Simulation summary

* Co2Fe3O6 (space group C2/m): DFT (r2SCAN) calculated band gap 0.29 eV
* NiOs2O6 (space group P-31c, no. 163): DFT (r2SCAN) volume 10.2 Å³ per atom